Simulation summary

| compound | system | functional | remark | net W GPC at 100 °C [atoms/nm²] | net W GPC at 300 °C [atoms/nm²] |
|---|---|---|---|---|---|
| W growth on W(110) by thermal ALD, half-cycle A: WOCl4, half-cycle B: CH3CH2OH | doses: 10 Pa for 2 s then 100 Pa for 10 s, with 5 s purges | a mean-field microkinetic model on rev-vdW-DF2 (worse than guessing on published processes) | this model missed its lab check; no growth of W; that may be false, as this functional puts deposition too far uphill | 0.00 | 0.00 |